DFT results

When W3Al2MoN6 (tungsten aluminum molybdenum nitride) [Cm] is calculated with PET-OMat-S (machine-learned potential) (remark: doubtful: the cell and its end members may not have kept one structure), the alloy formation enthalpy from the Cm parent compounds WMoN2 and WAlN2 is -37.16 meV atom⁻¹.